Q: What does HSE06-D3//r2SCAN+rVV10 give for MeOH adsorbed on GaN(0001), with H on three in four of the top Ga atoms (not dissociated, surface concentration 0.95E14 cm-2) (remark: not checked against measurements; the slab has an unscreened polarization field)?
A: The adsorption energy (negative if bound) is -1.50 eV.

Q: What does rev-vdW-DF2 give for CH3 on CH3-covered Al/Ir-terminated IrAl(110) (7.8 CH3 per nm² precoverage) (slab area 1.02 × 10⁻¹⁴ cm² per cell) (remark: this method missed its lab check on clean surfaces)?
A: The adsorption energy (negative if bound) is -0.96 eV and the change in adsorption energy from the clean surface (positive if weaker) is 1.08 eV.

Task: estimate the ωB97M-V//r2SCAN+rVV10 result for BCl3/Ge(110):H, with each top-layer Ge bonded to a single H (not dissociated, surface concentration 0.74E14 cm-2) (remark: not checked against measurements).
Answer: adsorption energy (negative if bound) -0.33 eV

Task: estimate the RPBE//rev-vdW-DF2 result for AlH(CH3)2 on the Al-terminated RuAl(100) surface with a precoverage of 3.1 Cp per nm² (slab area 1.61 × 10⁻¹⁴ cm² per cell) (remark: the same calculation in rev-vdW-DF2 missed its lab check on clean surfaces; an adsorbed state may be short-lived).
Answer: adsorption energy (negative if bound) -0.11 eV

Task: estimate the r2SCAN+rVV10//rev-vdW-DF2 result for SiH3N(CH3)2 on Si-terminated CoSi2(111) with 5.4 Co atoms per nm² preadsorbed (slab area 1.12 × 10⁻¹⁴ cm² per cell) (remark: the same calculation in rev-vdW-DF2 missed its lab check on clean surfaces; may include the slab's own magnetism; an adsorbed state may be short-lived; it may split as it lands).
Answer: adsorption energy (negative if bound) -3.08 eV

Q: What does r2SCAN+rVV10//rev-vdW-DF2 give for SiH4 on the Si-terminated IrSi(011) surface (axes b < a < c) with a precoverage of 5.1 F per nm² (slab area 1.57 × 10⁻¹⁴ cm² per cell) (remark: the same calculation in rev-vdW-DF2 missed its lab check on clean surfaces; an adsorbed state may be short-lived; it may split as it lands)?
A: The adsorption energy (negative if bound) is -0.60 eV.

Task: estimate the optB88-vdW//rev-vdW-DF2 result for C2H6* on Al/Cu-terminated θ-CuAl2(101) (remark: the same calculation in rev-vdW-DF2 missed its lab check).
Answer: adsorption energy (negative if bound) -0.26 eV and formation energy (against CH4(g) and H2(g)) 0.46 eV

Q: What does RPBE//rev-vdW-DF2 give for AlCl3 on Al/Ni-terminated NiAl(110) + 2.4 dmap/nm² precoverage (1.64 nm² cell, dmap: 1-dimethylamino-2-propoxide) (remark: the same calculation in rev-vdW-DF2 missed its lab check on clean surfaces; the layer has a lower arrangement that the search missed)?
A: The adsorption energy (negative if bound) is -1.18 eV.

Task: estimate the rev-vdW-DF2 result for Zn(C2H5)2 on the hfac-covered Ru(0001) surface (1.3 hfac nm⁻²) (1.59 nm² cell, hfac: hexafluoroacetylacetonate) (remark: this method missed its lab check on clean surfaces; an adsorbed state may be short-lived; it may split as it lands).
Answer: adsorption energy (negative if bound) -0.50 eV

Task: estimate the RPBE//rev-vdW-DF2 result for SiH2I2 on δ-Ni2Si(100) in the b < a < c setting, Ni-terminated, precovered with I (5.7 nm⁻²) (slab area 1.05 × 10⁻¹⁴ cm² per cell) (remark: the same calculation in rev-vdW-DF2 missed its lab check on clean surfaces; an adsorbed state may be short-lived).
Answer: adsorption energy (negative if bound) 0.86 eV

Q: What does rev-vdW-DF2 give for SiH3N(CH3)2 on Si-terminated MnP-type RhSi(011) (cell axes b < a < c) pre-covered with 12.6 Si/nm² (slab area 1.58 × 10⁻¹⁴ cm² per cell) (remark: this method missed its lab check on clean surfaces; the search may have missed a lower arrangement of the layer)?
A: The adsorption energy (negative if bound) is -0.84 eV.

Q: What does rev-vdW-DF2//r2SCAN+rVV10 give for EtNH2 adsorbed on bare monoclinic ZrO2(-111) (not dissociated, surface concentration 0.75E14 cm-2)?
A: The adsorption energy (negative if bound) is -1.42 eV.

Q: What does r2SCAN+rVV10 give for Cl2 adsorbed on fluorinated bixbyite Y2O3(111), with 3.1 bridging F per nm² (coverage 0.52 per nm², intact) (remark: not checked against measurements; partly dissociated, with a bond stretched by over 18%; at best metastable, as a reacted form is lower in r2SCAN+rVV10)?
A: The adsorption energy (negative if bound) is -0.99 eV.

Task: estimate the r2SCAN+rVV10 result for HBr on α-cristobalite SiO2 (101) with 4.9 OCH3 per square nanometre (not dissociated, surface concentration 0.61E14 cm-2) (remark: not checked against measurements; distant slab atoms move, so it may depend on the cell's size; at best metastable, as a reacted form is lower in r2SCAN+rVV10).
Answer: adsorption energy (negative if bound) -0.36 eV

Q: What does r2SCAN+rVV10 give for EtSH adsorbed on Si(111), with one OH on each top Si atom (not dissociated, surface concentration 0.87E14 cm-2) (remark: not checked against measurements; an idealized termination)?
A: The adsorption energy (negative if bound) is -0.56 eV.

Q: What does rev-vdW-DF2 give for AlH2(acac) adsorbed on Pt(111) (acac: acetylacetonate) (remark: this method missed its lab check)?
A: The adsorption energy (negative if bound) is -0.31 eV and the formation energy (against Al(s), CH4(g), H2O(g) and H2(g)) is 3.93 eV.